Simulation summary

LiO3Ta [Cmcm]
functional: MACE-MPA-0+D3(BJ) (machine-learned potential)
energy relative to the R3c structure: 229.3 meV/atom